We ran optB88-vdW//rev-vdW-DF2 on the reaction SiHN(CH3)2* → N(CH3)2* + SiH* on Si-terminated IrSi(011) (axes b < a < c) (remark: the same calculation in rev-vdW-DF2 missed its lab check) and found that its activation barrier from the adsorbed reactant is 0.77 eV.

When the aqueous cleavage of the Sc-N bond of Sc(OH)2(H2O)-NHSc(OH)2(H2O) (a cluster model of ScN) by HF (3 further explicit waters, etchant at 1 mol/L, a path on which the metal first binds the new group) is calculated with LC-ωPBE-D3(BJ)/SMD//B3LYP-D4 (remark: this method missed its lab check; the metal has fewer neighbors than in many solids, so may react far more easily than its film; the metal may hold too few waters; ωB97M-V's barriers on metals are below measured ones; forms with a further bridge, which can be much lower, were left out), the Gibbs energy barrier at 25 °C (largest rise from the reactants or any minimum reached first) is 62.3 kJ/mol and the log10 of the Eyring rate per bond in s⁻¹ (25 °C, 1 mol/L of etchant) is 1.9.